Simulation summary

Formula & Space group & Case & Functional & Remark & Vertical photoionization energy (electron release from charge -5) [eV] \\
\hline
monoclinic HfO$_2$ & P2$_1$/c & substitutional Rh on the Hf site, total magnetization (μB): 1 for q = -4, 0 for q = -5 & DD-r2SCAN & one charge is never the lowest (negative U); such values missed their lab check & 2.04 \\